Calculated properties

Within r²SCAN, the (10-10) surface of SnGe [P63mc] (ending in SnGe over SnGe) is found to have an isotropic surface stress f (tensile positive) of 0.4 N/m.

The neutral point defect Va_Se in 3R-WSe2 [R3m] (Wyckoff position 3a at (0, 0, 0.25), Se-rich limit) was studied in r2SCAN+rVV10, where its ΔEf without atomic relaxation equals 3.42 eV and its Δμ_tot equals 0.0 μ_B.